Calculated properties

Formula	Symmetry	System	Theory	Electronic DOS in a window of about ±0.4 eV centered on the Fermi energy [states/eV per atom]
SrCaPd₄In₂ intermetallic	No. 187	neutral point defect v_Sr, cell size N_atoms = 32	r2SCAN	0.433